Task: estimate the r2SCAN result for Ag2ClI (space group R-3m).
Answer: hole effective mass (harmonic mean over directions) 0.505 m_0

Q: What does PBEsol give for beta-Li3VO4 (at 3 GPa) (remark: doubtful)?
A: The hole effective mass (harmonic mean over directions) is 2.774 m_0.